First-principles data

- gaseous GeF⁻, triplet, anion of: fluorogermylidyne radical: ωB97X-D3(BJ) Ge-F distance 1.854 Å
- gaseous GeF3Br⁺, doublet, cation of: bromotrifluorogermane: ωB97X-D3(BJ) Ge-F distance (center to ligand) 1.672 Å, Ge-Br distance 2.450 Å, smallest Br-Ge-F angle 98 degrees, largest Br-Ge-F angle 103 degrees, smallest F-Ge-F angle 115 degrees, largest F-Ge-F angle 116 degrees
- first transition state in the aqueous cleavage of the Ge-F bond of [GeF4-F]⁻ by OH⁻, 3 further explicit waters, etchant at 1 mol/L, associative path; at this point: Ge-O forms and H transfer: B3LYP-D4/C-PCM (remark: continuum solvation is poor at so high a charge) Ge-F distance (bond to the leaving group) 1.762 Å, magnitude of the imaginary frequency 78 cm-1, Ge-O distance (forming bond) 3.367 Å, angle between the forming bond and the bond to the leaving group 171 degrees
- gaseous GeF2(NH2)2⁻, doublet, anion of: diaminodifluorogermane: ωB97X-D3(BJ) Ge-F distance (center to ligand) 1.894 Å, shortest Ge-N distance (center to ligand) 1.870 Å, longest Ge-N distance (center to ligand) 1.883 Å, F-Ge-F angle 173 degrees, F-Ge-N angle 92 degrees, N-Ge-N angle 113 degrees